DFT results

Q: What does DFT (r2SCAN) give for FeCo2CuN (space group P4/mmm)?
A: The N 2p electron count per atom (filled states) is 4.3 and the band center ε_2p − EF of occupied N states is -7.02 eV.

Q: What does DFT (r2SCAN) give for Ta₂FeRh₉ (space group P4/mmm, No. 123)?
A: The Ta 5d electron count per atom (filled states) is 3.7, the band center ε_5d − EF of occupied Ta states is -3.32 eV, the Fe 3d electron count per atom (filled states) is 6.4, the band center ε_3d − EF of occupied Fe states is -3.71 eV, the Rh 4d electron count per atom (filled states) is 8.2 and the band center ε_4d − EF of occupied Rh states is -2.96 eV.

Task: estimate the DFT (r2SCAN) result for Sr₃Zn₂ (space group Immm, No. 71).
Answer: Zn 3d electron count per atom (filled states) 10 and band center ε_3d − EF of occupied Zn states -7.33 eV

Task: estimate the DFT (r2SCAN) result for K₃BiOs₂O₉ (space group P3̄m1, No. 164).
Answer: Os 5d electron count per atom (filled states) 5.1, band center ε_5d − EF of occupied Os states -5.32 eV, O 2p electron count per atom (filled states) 4.9 and band center ε_2p − EF of occupied O states -3.81 eV

Task: estimate the r2SCAN+rVV10 result for PbBiO₂(NO₃) (space group Cm, No. 8).
Answer: Pb 6s electron count per atom (filled states) 1.8, centre of gravity of the occupied Pb 6s states with respect to the top of the valence band -5.36 eV, Pb 6p electron count per atom (filled states) 1.0, centre of gravity of the occupied Pb 6p states with respect to the top of the valence band -3.03 eV, Bi 6s electron count per atom (filled states) 1.7 and centre of gravity of the occupied Bi 6s states with respect to the top of the valence band -8.41 eV

Q: What does DFT (r2SCAN) give for CaCu₂Zn₂ (space group I4/mmm, No. 139)?
A: The Cu 3d electron count per atom (filled states) is 9.8, the band center ε_3d − EF of occupied Cu states is -3.20 eV, the Zn 3d electron count per atom (filled states) is 10 and the band center ε_3d − EF of occupied Zn states is -7.47 eV.

Q: What does r2SCAN+rVV10 give for Ba4AsOTe (space group Cmcm)?
A: The Ba 5p electron count per atom (filled states) is 5.9, the band center ε_5p − EF of occupied Ba states is -14.88 eV, the As 4s electron count per atom (filled states) is 1.8, the band center ε_4s − EF of occupied As states is -10.49 eV, the As 4p electron count per atom (filled states) is 4.8 and the band center ε_4p − EF of occupied As states is -2.54 eV.

Task: estimate the DFT (r2SCAN) result for LaCuAsP (space group I4/mmm).
Answer: La 5d electron count per atom (filled states) 2.1, La 4f electron count per atom (filled states) 0.2, band center ε_4f − EF of occupied La states -1.76 eV, Cu 3d electron count per atom (filled states) 9.7, band center ε_3d − EF of occupied Cu states -3.13 eV and As 4s electron count per atom (filled states) 1.6

Q: What does r2SCAN+rVV10 give for C13H24N2O (space group P2/c)?
A: The N 2p electron count per atom (filled states) is 3.9 and the centre of gravity of the occupied N 2p states with respect to the top of the valence band is -4.93 eV.

Q: What does DFT (r2SCAN) give for ZrPdAl (space group Pnma, No. 62)?
A: The Zr 4d electron count per atom (filled states) is 3.0, the band center ε_4d − EF of occupied Zr states is -1.81 eV, the Pd 4d electron count per atom (filled states) is 9.2, the band center ε_4d − EF of occupied Pd states is -3.83 eV, the Al 3p electron count per atom (filled states) is 2.3 and the band center ε_3p − EF of occupied Al states is -2.57 eV.

Q: What does DFT (r2SCAN) give for Mg3Ru2IrSn3 (space group P-62m)?
A: The Sn 5p electron count per atom (filled states) is 3.0 and the band center ε_5p − EF of occupied Sn states is -3.50 eV.

Q: What does DFT (r2SCAN) give for LaIrSi2 (space group Cmcm)?
A: The Si 3p electron count per atom (filled states) is 2.8 and the band center ε_3p − EF of occupied Si states is -3.49 eV.

Task: estimate the DFT (r2SCAN) result for Fr₃PbHg₂F₉ (space group P3̄m1, No. 164).
Answer: F 2p electron count per atom (filled states) 5.7 and centre of gravity of the occupied F 2p states with respect to the top of the valence band -3.13 eV

Q: What does r2SCAN+rVV10 give for K₂Zn₂BiAs (space group P6̄m2, No. 187)?
A: The K 3p electron count per atom (filled states) is 6.0, the band center ε_3p − EF of occupied K states is -14.94 eV, the Zn 3d electron count per atom (filled states) is 10, the band center ε_3d − EF of occupied Zn states is -7.69 eV, the Bi 6s electron count per atom (filled states) is 1.8 and the band center ε_6s − EF of occupied Bi states is -11.12 eV.

Task: estimate the DFT (r2SCAN) result for Ba₂CuZn₆Ga (space group R3̄m, No. 166).
Answer: Ga 4s electron count per atom (filled states) 1.6, band center ε_4s − EF of occupied Ga states -6.22 eV, Ga 4p electron count per atom (filled states) 3.6 and band center ε_4p − EF of occupied Ga states -2.37 eV

Task: estimate the DFT (r2SCAN) result for Sc2Si9B36C (space group Cm).
Answer: Sc 3d electron count per atom (filled states) 1.6, centre of gravity of the occupied Sc 3d states with respect to the top of the valence band -3.28 eV, Si 3p electron count per atom (filled states) 2.6, centre of gravity of the occupied Si 3p states with respect to the top of the valence band -3.20 eV, B 2p electron count per atom (filled states) 2.4 and C 2p electron count per atom (filled states) 3.5